Computed values

| Compound | Space group | Theory | Result |
|---|---|---|---|
| CaLaNi17 | R3m | DFT (r2SCAN) | Ca magnetic moment -0.06 Bohr magnetons; La magnetic moment -0.12 Bohr magnetons |
| EuSi | Cmcm | DFT (r2SCAN) | Eu magnetic moment 6.82 Bohr magnetons; Si magnetic moment -0.05 Bohr magnetons |
| Ag3PuCl6 | R-3 | r²SCAN+U | Pu magnetic moment 4.73 Bohr magnetons |
| NaBeCrTe3 | Cmcm | r²SCAN+rVV10 | Cr magnetic moment 3.24 Bohr magnetons |